{"compound": "tetragonal HgLaSiZn₂", "space_group": "I4mm", "method": "BLYP", "cell volume per atom [Å^3/atom]": 21.4}
{"compound": "CaAg2InS4", "space_group": "I-42m", "method": "r²SCAN+D3(BJ)", "cell volume per atom [Å^3/atom]": 21.6}